According to r²SCAN, MnFePt6 (space group P4/mmm) has an electronic DOS in a window of about ±0.2 eV centered on the Fermi energy of 0.624 states/eV per atom, a spin polarisation near the Fermi level of 3.77 % and a largest atomic spin magnetic moment of 4.099 Bohr magnetons. At the PBEsol level, a sheet of HfNbSSeTe2 (in-plane uniaxial ε = +2.4%, ⊥ shortest lattice translation) (remark: doubtful) shows an electronic DOS in a window of about ±0.2 eV centered on the Fermi energy of 0.629 states/eV per atom. At the PBE+D3(BJ) level, ordered ReSe1.5Te0.5 (space group P3m1, #156) shows an electronic DOS in a window of about ±0.2 eV centered on the Fermi energy of 0.792 states/eV per atom, a spin polarisation near the Fermi level of 16.95 % and a largest atomic spin magnetic moment of 0.381 Bohr magnetons. According to r²SCAN+SOC, C2PtSi2Sn (space group Imm2, #44) (+2% strain along [100], no Poisson relaxation) (remark: doubtful) has an electronic DOS in a window of about ±0.2 eV centered on the Fermi energy of 0.138 states/eV per atom.